Simulation summary

We ran binary-encounter-Bethe (BEB) theory on G0W0 levels//ωB97X-D3(BJ) on gaseous AlMe(nPr) (name: methyl(propyl)aluminium) (remark: not checked against measurements) and found that its total electron-impact ionization cross section at 8 eV is 0.186 Å², its total electron-impact ionization cross section at 10 eV is 0.668 Å², its total electron-impact ionization cross section at 12 eV is 1.34 Å², its total electron-impact ionization cross section at 15 eV is 3.30 Å², its total electron-impact ionization cross section at 20 eV is 7.13 Å² and its total electron-impact ionization cross section at 30 eV is 12.2 Å².
When the Ge_Zr-Ge_Zr complex in monoclinic zirconia (charge +1, spin 1/2, about Ci symmetry, nucleus: Zr with 7 O at 2.05 to 2.30 Å, 4.52 Å from the atom with the most spin, mean of 2 alike) is calculated with r2SCAN on HSE06 geometries (remark: the isotropic part lacks core polarization; in a test radical the isotropic part was over 25% off the all-electron value), the axial ⁹¹Zr hyperfine coupling b (A∥ = a + 2b) is -0.19 MHz.
We ran r2SCAN+rVV10 on initially bare α-quartz SiO2(0001), closed by siloxane bridges, after replacing 4.9 O per nm² by S (1.44 nm² cell) and found that its mean Bader charge before the modification (surface Si bonded to 1 S of the added atoms) is 3.35 e, its mean Bader charge after the modification (surface Si bonded to 1 S of the added atoms) is 3.23 e, its mean length of the intact back bonds to O before the modification (surface Si bonded to 1 S of the added atoms) is 1.612 Å and its mean length of the intact back bonds to O after the modification (surface Si bonded to 1 S of the added atoms) is 1.621 Å.
When N substituting for O near the interface of SiO2 on Si3N4 (0.3 Å into the amorphous SiO2 from interface 2, at a site bonded to 2 Si) is calculated with HSE06 hybrid DFT (remark: one site in one model), the net spin moment (charge state 0) is 1 μB, the length of the N atom's shortest bond, to Si (charge state 0) is 1.686 Å, the intrinsic atomic orbital (IAO) charge of the N atom (charge state 0) is -0.79 e and the largest Hirshfeld spin of one atom, on N (charge state 0) is 0.70 μB.